Relaxed structures from a DFT study of B2H6 adsorbed on GaN(0001), with NH2 on three in four of the top Ga atoms and NH3 on the rest

They can include metastable forms and reference structures, such as a clean host or a free molecule. Learned potentials proposed many of the starting structures, and made any amorphous part.

A slab (B2Ga48H42N60), relaxed in r2SCAN+rVV10 with the first 57 atoms held:
152
Lattice="11.0056 0 0 -5.5028 9.5311 0 0 0 33" pbc="T T F"
H 1.828 0.011 5
H -0.904 1.588 5
H 1.828 3.165 5
H 7.331 3.188 5
H 4.598 4.766 5
H 7.33 6.342 5
H 1.827 6.365 5
H -0.904 7.942 5
H 1.828 9.52 5
N 7.339 0.003 6.02
N 4.586 1.588 5.954
N 10.085 1.588 6.02
N 1.836 3.18 6.02
N 7.339 3.174 6.02
N -0.917 4.766 5.954
N 4.582 4.766 6.02
N -3.667 6.357 6.02
N 1.836 6.351 6.02
N -0.921 7.942 6.02
N 4.586 7.943 5.954
N -3.667 9.528 6.02
Ga 3.708 0.068 6.603
Ga 0.917 1.588 6.64
Ga 6.341 1.589 6.604
Ga 3.708 3.109 6.603
Ga -1.795 3.245 6.604
Ga 0.839 4.766 6.603
Ga 6.42 4.766 6.64
Ga -1.795 6.286 6.603
Ga 3.708 6.422 6.603
Ga 0.917 7.943 6.64
Ga 6.342 7.943 6.603
Ga 3.708 9.463 6.604
N 3.668 0 8.56
N 9.171 0 8.56
N 0.917 1.589 8.56
N 6.42 1.589 8.56
N -1.834 3.177 8.56
N 3.668 3.177 8.56
N 0.917 4.766 8.56
N 6.42 4.766 8.56
N -1.834 6.354 8.56
N 3.668 6.354 8.56
N -4.586 7.943 8.56
N 0.917 7.943 8.56
Ga 1.834 0 9.198
Ga 7.337 0 9.198
Ga -0.917 1.589 9.198
Ga 4.586 1.589 9.198
Ga 1.834 3.177 9.198
Ga 7.337 3.177 9.198
Ga -0.917 4.766 9.198
Ga 4.586 4.766 9.198
Ga -3.668 6.354 9.198
Ga 1.834 6.354 9.198
Ga -0.917 7.943 9.198
Ga 4.586 7.943 9.198
N 1.836 0.003 11.144
N -0.912 1.585 11.137
N 4.586 1.587 11.146
N 1.831 3.172 11.136
N 7.336 3.183 11.137
N -0.919 4.767 11.146
N 4.592 4.765 11.136
N 1.832 6.36 11.136
N 7.333 6.354 11.144
N -0.915 7.941 11.144
N 4.587 7.944 11.146
N 1.829 9.528 11.137
Ga 9.164 0.003 11.78
Ga 0.917 1.587 11.802
Ga 6.427 1.593 11.783
Ga 3.665 3.182 11.777
Ga 9.171 3.169 11.78
Ga 0.923 4.767 11.776
Ga 6.421 4.766 11.804
Ga 3.666 6.348 11.777
Ga -1.84 6.357 11.791
Ga -4.582 7.946 11.792
Ga 0.916 7.944 11.805
Ga -1.833 9.526 11.792
N 9.155 0.003 13.721
N 0.917 1.586 13.741
N 6.432 1.6 13.724
N 3.663 3.185 13.715
N 9.174 3.162 13.72
N 0.927 4.767 13.715
N 6.422 4.767 13.743
N 3.665 6.345 13.715
N -1.846 6.352 13.744
N 0.915 7.943 13.744
N -4.585 7.954 13.746
N -1.825 9.525 13.747
Ga 4.593 1.602 14.288
Ga -0.91 4.755 14.281
Ga 4.57 7.941 14.287
Ga 1.843 0.014 14.405
Ga 7.323 0.002 14.4
Ga 10.09 1.575 14.391
Ga 1.831 3.18 14.388
Ga 7.346 3.188 14.4
Ga 4.585 4.763 14.394
Ga 1.838 6.355 14.395
Ga 7.32 6.356 14.406
Ga -0.91 7.927 14.406
N 7.185 0.074 16.313
N 1.987 0.165 16.308
N 10.118 1.415 16.305
N 4.66 1.696 16.279
N 1.748 3.179 16.304
N 7.49 3.284 16.312
N -0.853 4.668 16.27
N 4.625 4.665 16.306
N 1.906 6.436 16.306
N 7.121 6.405 16.308
N -0.847 7.73 16.308
N 4.464 7.938 16.278
H 4.705 2.701 16.54
H -0.008 4.128 16.528
H 3.57 7.476 16.539
H 5.505 1.183 16.584
H -0.031 1.852 16.633
H 1.885 2.196 16.563
H -1.718 4.197 16.588
H 5.417 5.248 16.587
H -0.777 5.616 16.646
H 1.005 6.824 16.594
H 4.491 8.921 16.594
H 8.042 0.457 16.705
H 3.809 1.282 16.665
H 9.386 1.988 16.717
H 7.403 2.354 16.713
H 2.567 3.638 16.694
H 6.681 3.774 16.684
H 3.828 5.147 16.711
H 1.9 5.506 16.716
H -3.654 7.307 16.706
H 5.249 7.398 16.65
H -1.741 7.482 16.715
H 1.662 8.658 16.681
H -2.837 9.054 16.7
H 1.125 0.071 16.834
H 7.619 5.693 16.829
H -0.469 8.514 16.828
H 0.43 2.901 18.525
H 0.799 4.851 19.019
H -1.462 3.071 19.264
B 0.992 3.731 19.371
B -0.378 2.656 19.529
H 2.084 3.337 19.627
H -0.209 1.534 19.884
H 0.195 3.461 20.392

A slab (B2Ga48H42N60), relaxed in r2SCAN+rVV10 with the first 57 atoms held:
152
Lattice="11.0056 0 0 -5.5028 9.5311 0 0 0 33" pbc="T T F"
H 1.828 0.011 5
H -0.904 1.588 5
H 1.828 3.165 5
H 7.331 3.188 5
H 4.598 4.766 5
H 7.33 6.342 5
H 1.827 6.365 5
H -0.904 7.942 5
H 1.828 9.52 5
N 7.339 0.003 6.02
N 4.586 1.588 5.954
N 10.085 1.588 6.02
N 1.836 3.18 6.02
N 7.339 3.174 6.02
N -0.917 4.766 5.954
N 4.582 4.766 6.02
N -3.667 6.357 6.02
N 1.836 6.351 6.02
N -0.921 7.942 6.02
N 4.586 7.943 5.954
N -3.667 9.528 6.02
Ga 3.708 0.068 6.603
Ga 0.917 1.588 6.64
Ga 6.341 1.589 6.604
Ga 3.708 3.109 6.603
Ga -1.795 3.245 6.604
Ga 0.839 4.766 6.603
Ga 6.42 4.766 6.64
Ga -1.795 6.286 6.603
Ga 3.708 6.422 6.603
Ga 0.917 7.943 6.64
Ga 6.342 7.943 6.603
Ga 3.708 9.463 6.604
N 3.668 0 8.56
N 9.171 0 8.56
N 0.917 1.589 8.56
N 6.42 1.589 8.56
N -1.834 3.177 8.56
N 3.668 3.177 8.56
N 0.917 4.766 8.56
N 6.42 4.766 8.56
N -1.834 6.354 8.56
N 3.668 6.354 8.56
N -4.586 7.943 8.56
N 0.917 7.943 8.56
Ga 1.834 0 9.198
Ga 7.337 0 9.198
Ga -0.917 1.589 9.198
Ga 4.586 1.589 9.198
Ga 1.834 3.177 9.198
Ga 7.337 3.177 9.198
Ga -0.917 4.766 9.198
Ga 4.586 4.766 9.198
Ga -3.668 6.354 9.198
Ga 1.834 6.354 9.198
Ga -0.917 7.943 9.198
Ga 4.586 7.943 9.198
N 1.835 0.003 11.144
N -0.912 1.586 11.138
N 4.586 1.587 11.146
N 1.83 3.172 11.136
N 7.337 3.183 11.138
N -0.919 4.766 11.146
N 4.593 4.765 11.136
N 1.832 6.36 11.136
N 7.334 6.354 11.144
N -0.915 7.94 11.144
N 4.588 7.944 11.146
N 1.83 9.529 11.137
Ga 9.165 0.004 11.781
Ga 0.917 1.588 11.805
Ga 6.427 1.593 11.782
Ga 3.664 3.182 11.776
Ga 9.171 3.169 11.783
Ga 0.923 4.767 11.777
Ga 6.421 4.766 11.804
Ga 3.667 6.349 11.777
Ga -1.84 6.355 11.79
Ga -4.581 7.947 11.792
Ga 0.917 7.943 11.802
Ga -1.833 9.526 11.79
N 9.157 0.005 13.722
N 0.918 1.586 13.744
N 6.431 1.6 13.724
N 3.662 3.186 13.714
N 9.175 3.161 13.724
N 0.927 4.768 13.715
N 6.422 4.766 13.744
N -1.846 6.348 13.743
N 3.665 6.345 13.715
N 0.916 7.944 13.741
N -4.583 7.954 13.745
N -1.826 9.524 13.744
Ga 4.59 1.603 14.283
Ga -0.908 4.753 14.287
Ga 4.572 7.941 14.286
Ga 1.845 0.014 14.407
Ga 7.324 0.003 14.393
Ga 10.094 1.576 14.4
Ga 1.832 3.18 14.394
Ga 7.347 3.188 14.401
Ga 4.585 4.763 14.393
Ga 1.838 6.355 14.393
Ga 7.32 6.356 14.406
Ga -0.911 7.925 14.398
N 7.197 0.052 16.313
N 1.985 0.168 16.308
N 10.105 1.415 16.314
N 4.643 1.707 16.273
N 1.731 3.199 16.306
N 7.481 3.279 16.314
N -0.853 4.664 16.279
N 4.623 4.668 16.305
N 1.899 6.439 16.306
N 7.123 6.406 16.308
N -0.838 7.739 16.301
N 4.474 7.937 16.277
H 4.688 2.713 16.532
H -0.006 4.121 16.54
H 3.584 7.473 16.543
H 5.483 1.201 16.59
H 1.844 2.222 16.588
H -1.719 4.193 16.591
H 5.414 5.251 16.588
H 0.992 6.824 16.584
H 5.264 7.4 16.645
H 1.713 8.621 16.646
H 4.499 8.921 16.592
H 8.057 0.442 16.691
H 3.791 1.293 16.658
H -0.064 1.862 16.679
H 9.354 1.975 16.71
H 7.391 2.35 16.717
H 2.55 3.65 16.703
H 6.673 3.77 16.686
H 3.824 5.151 16.705
H 1.888 5.506 16.707
H -0.782 5.612 16.655
H -3.643 7.306 16.704
H -1.732 7.509 16.719
H -2.847 9.063 16.721
H 1.12 0.095 16.831
H 7.619 5.69 16.827
H -0.468 8.55 16.783
H 0.532 9.424 18.614
H 6.195 1.891 19.031
H -1.449 9.505 19.096
B 6.42 0.81 19.473
B -0.385 9.177 19.52
H 7.496 0.512 19.881
H -0.199 8.087 19.955
H 5.522 0.527 20.403

A slab (B2Ga48H42N60), relaxed in r2SCAN+rVV10 with the first 57 atoms held:
152
Lattice="11.0056 0 0 -5.5028 9.5311 0 0 0 33" pbc="T T F"
H 1.828 0.011 5
H -0.904 1.588 5
H 1.828 3.165 5
H 7.331 3.188 5
H 4.598 4.766 5
H 7.33 6.342 5
H 1.827 6.365 5
H -0.904 7.942 5
H 1.828 9.52 5
N 7.339 0.003 6.02
N 4.586 1.588 5.954
N 10.085 1.588 6.02
N 1.836 3.18 6.02
N 7.339 3.174 6.02
N -0.917 4.766 5.954
N 4.582 4.766 6.02
N -3.667 6.357 6.02
N 1.836 6.351 6.02
N -0.921 7.942 6.02
N 4.586 7.943 5.954
N -3.667 9.528 6.02
Ga 3.708 0.068 6.603
Ga 0.917 1.588 6.64
Ga 6.341 1.589 6.604
Ga 3.708 3.109 6.603
Ga -1.795 3.245 6.604
Ga 0.839 4.766 6.603
Ga 6.42 4.766 6.64
Ga -1.795 6.286 6.603
Ga 3.708 6.422 6.603
Ga 0.917 7.943 6.64
Ga 6.342 7.943 6.603
Ga 3.708 9.463 6.604
N 3.668 0 8.56
N 9.171 0 8.56
N 0.917 1.589 8.56
N 6.42 1.589 8.56
N -1.834 3.177 8.56
N 3.668 3.177 8.56
N 0.917 4.766 8.56
N 6.42 4.766 8.56
N -1.834 6.354 8.56
N 3.668 6.354 8.56
N -4.586 7.943 8.56
N 0.917 7.943 8.56
Ga 1.834 0 9.198
Ga 7.337 0 9.198
Ga -0.917 1.589 9.198
Ga 4.586 1.589 9.198
Ga 1.834 3.177 9.198
Ga 7.337 3.177 9.198
Ga -0.917 4.766 9.198
Ga 4.586 4.766 9.198
Ga -3.668 6.354 9.198
Ga 1.834 6.354 9.198
Ga -0.917 7.943 9.198
Ga 4.586 7.943 9.198
N 1.836 0.003 11.145
N -0.912 1.585 11.137
N 4.586 1.587 11.146
N 1.831 3.171 11.136
N 7.337 3.183 11.137
N -0.92 4.766 11.146
N 4.593 4.764 11.136
N 1.832 6.36 11.136
N 7.333 6.354 11.145
N -0.916 7.94 11.144
N 4.588 7.945 11.146
N 1.83 9.529 11.137
Ga 9.164 0.004 11.782
Ga 0.917 1.587 11.805
Ga 6.427 1.593 11.783
Ga 3.665 3.182 11.778
Ga 9.171 3.168 11.781
Ga 0.923 4.766 11.775
Ga 6.421 4.766 11.804
Ga 3.668 6.349 11.774
Ga -1.84 6.356 11.791
Ga -4.581 7.947 11.793
Ga 0.916 7.945 11.802
Ga -1.833 9.526 11.792
N 9.156 0.004 13.724
N 0.917 1.587 13.744
N 6.432 1.599 13.724
N 3.662 3.185 13.716
N 9.174 3.16 13.722
N 0.926 4.766 13.712
N 6.422 4.767 13.744
N -1.845 6.35 13.745
N 3.668 6.345 13.712
N 0.914 7.945 13.74
N -4.584 7.954 13.747
N -1.825 9.524 13.746
Ga 4.592 1.602 14.288
Ga -0.91 4.752 14.282
Ga 4.571 7.941 14.287
Ga 1.845 0.015 14.407
Ga 7.323 0.002 14.4
Ga 10.093 1.575 14.4
Ga 1.832 3.18 14.394
Ga 7.346 3.187 14.399
Ga 4.585 4.763 14.394
Ga 1.84 6.356 14.379
Ga 7.32 6.355 14.408
Ga -0.91 7.927 14.404
N 7.177 0.069 16.313
N 1.988 0.166 16.309
N 10.105 1.413 16.313
N 4.644 1.696 16.279
N 1.736 3.207 16.308
N 7.479 3.275 16.312
N -0.866 4.657 16.273
N 4.616 4.671 16.306
N 1.89 6.42 16.294
N 7.121 6.404 16.31
N -0.846 7.725 16.305
N 4.463 7.939 16.279
H 4.692 2.7 16.541
H -0.016 4.122 16.541
H 0.979 6.815 16.547
H 3.572 7.479 16.545
H 5.482 1.179 16.592
H 1.833 2.23 16.594
H -1.731 4.181 16.583
H 5.409 5.251 16.591
H -0.808 5.609 16.641
H 4.489 8.924 16.591
H 8.034 0.444 16.711
H 3.784 1.286 16.651
H -0.068 1.863 16.683
H 9.349 1.966 16.709
H 7.372 2.344 16.706
H 2.568 3.642 16.697
H 6.676 3.777 16.681
H 3.817 5.16 16.702
H 1.853 5.473 16.661
H -3.654 7.306 16.708
H 5.249 7.402 16.652
H -1.735 7.469 16.715
H 1.643 8.654 16.685
H -2.847 9.048 16.707
H 1.122 0.088 16.831
H 7.618 5.693 16.834
H -0.468 8.504 16.834
H 0.679 6.028 18.621
H 1.034 7.957 19.201
H -1.251 6.196 19.252
B 1.2 6.825 19.526
B -0.188 5.757 19.564
H 2.269 6.408 19.832
H -0.055 4.619 19.882
H 0.342 6.521 20.486

A slab (B2Ga48H42N60), relaxed in r2SCAN+rVV10 with the first 57 atoms held:
152
Lattice="11.0056 0 0 -5.5028 9.5311 0 0 0 33" pbc="T T F"
H 1.828 0.011 5
H -0.904 1.588 5
H 1.828 3.165 5
H 7.331 3.188 5
H 4.598 4.766 5
H 7.33 6.342 5
H 1.827 6.365 5
H -0.904 7.942 5
H 1.828 9.52 5
N 7.339 0.003 6.02
N 4.586 1.588 5.954
N 10.085 1.588 6.02
N 1.836 3.18 6.02
N 7.339 3.174 6.02
N -0.917 4.766 5.954
N 4.582 4.766 6.02
N -3.667 6.357 6.02
N 1.836 6.351 6.02
N -0.921 7.942 6.02
N 4.586 7.943 5.954
N -3.667 9.528 6.02
Ga 3.708 0.068 6.603
Ga 0.917 1.588 6.64
Ga 6.341 1.589 6.604
Ga 3.708 3.109 6.603
Ga -1.795 3.245 6.604
Ga 0.839 4.766 6.603
Ga 6.42 4.766 6.64
Ga -1.795 6.286 6.603
Ga 3.708 6.422 6.603
Ga 0.917 7.943 6.64
Ga 6.342 7.943 6.603
Ga 3.708 9.463 6.604
N 3.668 0 8.56
N 9.171 0 8.56
N 0.917 1.589 8.56
N 6.42 1.589 8.56
N -1.834 3.177 8.56
N 3.668 3.177 8.56
N 0.917 4.766 8.56
N 6.42 4.766 8.56
N -1.834 6.354 8.56
N 3.668 6.354 8.56
N -4.586 7.943 8.56
N 0.917 7.943 8.56
Ga 1.834 0 9.198
Ga 7.337 0 9.198
Ga -0.917 1.589 9.198
Ga 4.586 1.589 9.198
Ga 1.834 3.177 9.198
Ga 7.337 3.177 9.198
Ga -0.917 4.766 9.198
Ga 4.586 4.766 9.198
Ga -3.668 6.354 9.198
Ga 1.834 6.354 9.198
Ga -0.917 7.943 9.198
Ga 4.586 7.943 9.198
N 1.836 0.003 11.145
N -0.912 1.586 11.138
N 4.586 1.586 11.146
N 1.829 3.172 11.136
N 7.338 3.182 11.137
N -0.919 4.766 11.146
N 4.592 4.765 11.136
N 1.831 6.36 11.136
N 7.334 6.354 11.144
N -0.915 7.94 11.145
N 4.587 7.945 11.146
N 1.829 9.528 11.138
Ga 9.164 0.005 11.782
Ga 0.916 1.587 11.805
Ga 6.427 1.593 11.782
Ga 3.664 3.18 11.774
Ga 9.171 3.169 11.782
Ga 0.923 4.767 11.777
Ga 6.422 4.765 11.801
Ga 3.666 6.35 11.775
Ga -1.839 6.356 11.791
Ga -4.582 7.947 11.792
Ga 0.916 7.944 11.805
Ga -1.833 9.525 11.793
N 9.156 0.005 13.723
N 0.917 1.586 13.745
N 6.432 1.6 13.724
N 3.661 3.182 13.711
N 9.175 3.162 13.723
N 0.928 4.767 13.715
N 6.421 4.766 13.739
N -1.844 6.35 13.745
N 3.664 6.347 13.712
N 0.915 7.944 13.744
N -4.584 7.954 13.746
N -1.826 9.524 13.748
Ga 4.592 1.602 14.287
Ga -0.907 4.753 14.287
Ga 4.57 7.942 14.286
Ga 1.844 0.014 14.409
Ga 7.323 0.003 14.4
Ga 10.093 1.576 14.4
Ga 1.832 3.179 14.394
Ga 7.346 3.189 14.4
Ga 4.582 4.76 14.379
Ga 1.838 6.355 14.394
Ga 7.32 6.354 14.398
Ga -0.91 7.926 14.408
N 7.177 0.075 16.313
N 1.983 0.163 16.311
N 10.102 1.419 16.313
N 4.647 1.7 16.279
N 1.738 3.2 16.306
N 7.481 3.284 16.313
N -0.844 4.662 16.278
N 4.635 4.686 16.293
N 1.91 6.439 16.305
N 7.134 6.392 16.306
N -0.845 7.731 16.31
N 4.459 7.956 16.277
H 4.699 2.702 16.542
H 0.005 4.121 16.537
H 5.435 5.283 16.521
H 3.568 7.489 16.541
H 5.486 1.181 16.589
H 1.848 2.224 16.592
H -1.707 4.191 16.595
H 1.009 6.828 16.592
H 4.476 8.945 16.581
H 8.032 0.461 16.706
H 3.788 1.291 16.655
H -0.066 1.861 16.681
H 9.352 1.982 16.706
H 7.375 2.354 16.71
H 2.555 3.655 16.703
H 6.675 3.784 16.678
H 3.844 5.185 16.692
H 1.9 5.507 16.71
H -0.771 5.612 16.651
H -3.653 7.301 16.695
H 5.244 7.436 16.67
H -1.738 7.49 16.722
H 1.658 8.659 16.681
H -2.85 9.051 16.715
H 1.119 0.086 16.836
H 7.679 5.698 16.807
H -0.463 8.517 16.825
H 5.737 5.758 18.554
H 6.091 7.71 19.058
H 3.847 5.929 19.314
B 6.295 6.587 19.4
B 4.931 5.505 19.561
H 7.397 6.202 19.632
H 5.106 4.382 19.906
H 5.524 6.304 20.427
